{"formula": "ZrPd2Cu intermetallic", "sg": "No. 139", "xc": "PBEsol", "density of states within about 0.2 eV of the Fermi level [states/eV per atom]": 0.384, "mean Fermi velocity [10⁵ m/s]": 5.223, "shear modulus (Hill average) [GPa]": 68.29, "Young's modulus (Hill average) [GPa]": 181.8, "elastic constant C11 [GPa]": 229.3, "elastic constant C12 [GPa]": 161.3}